Crystal	Symmetry	Case	Functional	Net magnetic moment [μB/atom]	measured
FeNaKF4	I4mm, #107	at 6 GPa	vdW-DF2	0.00	-
beta-FeB	Pnma, #62	-	r²SCAN	1.09	saturation moment per atom = 0.56 μB (FeB type, bulk magnetic measurements)